formula, space group, functional, hole effective mass along the b axis [m_e], hole mass parallel to the c-axis [m_e], "a-axis hole mass m_h,a [m_e]"
Mn2SnS4, Cmmm, r2SCAN meta-GGA, 0.35, 1.3, 1.3